Computed values

[r²SCAN+rVV10] ArAs2 (P-3m1): volume per atom = 29.9 Å³/atom
[DFT-r2SCAN] CdZnSiTe₄ (No. 82): volume per atom = 31.6 Å³/atom